First-principles data

## cubic Ba2TiGeO6 in Fm-3m, constrained to the Sr2TiGeO6 lattice
M06-2X results
theoretical energy band gap: 8.21 eV

## orthorhombic TaMnPt2 in Fmmm
HSEsol results
theoretical energy band gap: 0.00 eV

## tetragonal MgHg2Zn2Se5 in I-4m2
DFT-LDA results
theoretical energy band gap: 0.31 eV

## orthorhombic TaTi3Si4 in Pmm2
DFT (PBEsol) results
theoretical energy band gap: 0.00 eV